## HCHO* → HCO* + H* on Ru(0001) at an hfac precoverage of 1.3 nm⁻², 1.59 nm² cell, hfac: hexafluoroacetylacetonate
rev-vdW-DF2 results
remark: this method missed its lab check on clean surfaces' barriers; any barrier to entering the layer is left out
ETS − E(gas-phase reactant): -1.33 eV

## reaction RuCl4* + Si* → RuCl3* + SiCl* on Ru/Si-terminated CsCl-type RuSi(110) precovered with 14.4 Si per nm², 0.97 nm² cell
harmonic transition-state theory on r2SCAN+rVV10//rev-vdW-DF2 results
remark: the same calculation in rev-vdW-DF2 missed its lab check on clean surfaces' barriers; the surface itself rearranges; an adsorbed state may be short-lived; only an estimate, as no saddle converged
log10 of the forward rate constant in s⁻¹ at 200 °C, per site at unit coverages: -14.6
log10 of the forward rate constant in s⁻¹ at 300 °C, per site at unit coverages: -9.6
log10 of the forward rate constant in s⁻¹ at 400 °C, per site at unit coverages: -6.0

## monoclinic O2Zr (P21/c, no. 14), substitutional Cl on the O site next to an O monovacancy, charge -1, on the O site with 3 Zr at 2.05 to 2.16 Å
DFT-r2SCAN results
remark: such values missed their lab check
initial-state O 1s BE shift vs. pristine bulk (one atom, 2.5 Å from defect center): 0.09 eV
initial-state O 1s BE shift vs. pristine bulk (one atom, 2.7 Å from defect center): -0.07 eV
O 1s binding energy shift from the defect-free crystal in the initial-state approximation, for one atom 2.8 Å from the defect centre (lower value of 2 site types at this distance): -0.16 eV
initial-state O 1s core-level shift (CLS, binding-energy scale) from pristine bulk for one atom in the shell 2.8 Å from the defect center, higher in value of the shell's 2 site classes: -0.08 eV
O 1s binding energy shift from the defect-free crystal in the initial-state approximation, for one atom 3.1 Å from the defect centre (lower value of 2 site types at this distance): -0.29 eV
initial-state O 1s core-level shift (CLS, binding-energy scale) from pristine bulk for one atom in the shell 3.1 Å from the defect center, higher in value of the shell's 2 site classes: 0.05 eV

## Cu substituting for Al at the coincidence interface of NiAl(110) with two sheets of graphene, one solute atom per 1.04 nm², matched at 9:20 surface cells, rotated by 30°, graphene strained by 0.8% and -1.2%
RPBE+D4 results
remark: not checked against measurements; an idealized interface, with no sites tried inside the graphene
solute segregation energy to the energetically preferred site from a substitutional site in bulk NiAl (negative if bound): 0.18 eV

## reaction TiCpCl3* + Si* → TiCpCl2* + SiCl* on Si/Ti-terminated Ti5Si3(0001)
harmonic transition-state theory on r2SCAN+rVV10//rev-vdW-DF2 results
remark: the same calculation in rev-vdW-DF2 missed its lab check on barriers; run without spin, with rev-vdW-DF2's change with spin added; the program warned about an electronic state; an adsorbate's ring lies on the surface, and has nearly left its metal
log10 kb (s⁻¹ per site, unit coverages) at 300 °C: -11.5

## amorphous Al2O3 on amorphous InGaZnO4, O atom (bonded to 1 Al at 1.79 Å, 1 Ga at 1.80 Å and 1 In at 2.23 Å; 2.4 Å from the defect's centre; 0.4 Å into the amorphous InGaZnO4 from the interface) at an O vacancy (charge +2; 0.2 Å into the amorphous InGaZnO4 from the interface) in a stack
PBEsol ΔSCF on HSE06 geometries results
remark: atoms' shifts narrowly missed their lab check; one small model of the interface; includes a wider rearrangement of the stack
final-state contribution to the O 1s core-level shift relative to the mean line inside defect-free amorphous InGaZnO4: 0.68 eV

## zinc-blende SiGe (F-43m), B on Si's site next to a vacancy of Si, an ordered alloy, net spin 2 μB at charge -1 and 1 μB at charge -2
DFT-HSE06 results
remark: the spin is unsure; the pair isn't bound at some charges
generalised configuration coordinate offset ΔQ between the -1 and -2 charge states: 3.80 amu^½ Å
maximum atomic displacement between charge states -1 and -2: 0.22 angstrom

## α-cristobalite SiO2(101) with 4.9 single silanols per nm², after adding 4.9 HCl per nm², one impact of a neutral 50 eV Ar atom, incident along the normal, aimed at a point 0.1 Å from the highest Si atom, on a line that passes 1.42 Å from Cl 2.3 Å above the top and 0.07 Å from H 0.8 Å above the top, slab at 0 K, depths below the host's highest atom, negative above it
r2SCAN molecular dynamics results
remark: one trajectory, not a mean
E_kin,proj(t = 27.3 fs): 34.62 eV
E_kin,proj(t = 33.3 fs): 21.75 eV
E_kin,proj(t = 79.1 fs): 12.66 eV
E_kin,proj(t = 199.3 fs): 1.49 eV
E_kin,proj(t = 354.4 fs): 1.71 eV
E_kin,proj(t = 501.3 fs): 1.88 eV

## Al2MgO4 spinel, substitutional Ta on the Mg site
DFT-HSE06 results
remark: spin-orbit coupling matters here, and is left out; less sure for a partly filled d or f shell; the host's gap may be too narrow
transition level ε(+2/+3) measured from the VBM: 3.79 eV
transition level ε(+2/+3) measured down from the CBM: 3.39 eV
transition level ε(+1/+2) measured from the VBM: 4.54 eV
transition level ε(+1/+2) measured down from the CBM: 2.65 eV
transition level ε(0/+1) measured from the VBM: 6.05 eV
transition level ε(0/+1) measured down from the CBM: 1.13 eV

## zinc-blende InP (F-43m), Fe on In's site, charge -1, spin 2, about D2d symmetry, nucleus: In with 4 P at 2.54 to 2.57 Å, 4.13 Å from the atom with the most spin, mean of 8 alike
PBEsol on HSE06 geometries results
remark: a mean over unlike nuclei or directions; another electronic state than HSE06's; the isotropic part lacks core polarization
indium-115 isotropic HFC constant: 21.8 MHz
anisotropic ¹¹⁵In hyperfine interaction constant b (A∥ = a + 2b): 1.41 MHz

## α-GaN, substitutional Fe on the Ga site next to substitutional S on the N site, charge 0, spin 2, about Cs symmetry, nucleus: Ga with 4 N at 1.91 to 1.97 Å, 3.15 Å from the atom with the most spin, mean of 2 alike
PBEsol on HSE06 geometries results
remark: the isotropic part lacks core polarization
gallium-69 contact hyperfine constant: 20.6 MHz
dipolar hyperfine coupling T(⁶⁹Ga) (A∥ = A_iso + 2T): 1.08 MHz

## a-In-Ga-O (cation ratio In:Ga = 3:1), O atom (bonded to 2 In and 1 Ga; 3.63 Å from the defect) at an O vacancy holding one H (charge +1; as H on metal; the missing O was bonded to 4 In; nearest metals In at 2.0 Å, In at 2.2 Å, In at 2.4 Å, In at 2.6 Å and In at 3.3 Å)
LAK on r2SCAN geometries results
remark: such values missed their lab check; a learned potential made the glass
oxygen-17 quadrupolar coupling C_Q: 4.29 MHz

## HfO4Zr (Pc, no. 7), substitutional La on the Zr site next to substitutional Y on the Hf site, polar orthorhombic phase, Hf and Zr in alternate (001) planes, charge -1, spin 1/2, about C1 symmetry, nucleus: Zr with 7 O at 2.03 to 2.31 Å, 2.13 Å from the atom with the most spin
r2SCAN on HSE06 geometries results
remark: this charge is never the stable one; the isotropic part is numerically unsure by about 3 MHz; the isotropic part lacks core polarization; in a test radical the isotropic part was over 25% off the all-electron value
isotropic component of the ⁹¹Zr hyperfine tensor: 12.3 MHz

## hexagonal La2O3 (P-3m1), Al on La's site next to Zr on La's site, charge -1, C1 symmetry, local vibrational mode: the 3rd highest of 4 found about its light atoms, mostly of atoms other than the defect's Al
PBEsol at r2SCAN's lattice results
remark: its lab check passed, but had no case like this
harmonic vibrational wavenumber: 631 cm^-1

## Y/F co-doped BaZrO3 perovskite (1 Y replacing Zr and 1 F replacing O per 8 f.u.), lowest arrangement found, stress-free, space group Cm, pseudocubic axes a ≤ b ≤ c
PBEsol on r2SCAN+rVV10 geometries results
remark: not checked against measurements
average BEC of Ba along a: 2.75 e
mean barium dynamical effective charge along the b axis: 2.72 e
mean Z*cc(Ba): 2.72 e
average BEC of Zr along a: 5.81 e
mean zirconium dynamical effective charge along the b axis: 5.97 e
mean Z*cc(Zr): 5.97 e

## Ga on Si's site near the interface of SiO2 on the polar faces of Al0.25Ga0.75N, 2.0 Å into the amorphous SiO2 from interface 2, the N face, (000-1), of Al0.25Ga0.75N against SiO2, at a site bonded to 1 N + 3 O
DFT-r2SCAN results
remark: one site in one model; one charge is only metastable; not converged with the cell's size; a broken-symmetry spin state; the same calculation in HSE06 missed its lab check
E(+1/0) − EV, with EV of Al0.25Ga0.75N: -0.24 eV